Simulation summary

According to HSE06, Ca4N2Se (space group Fd-3m, #227) has a theoretical E_gap of 2.52 eV.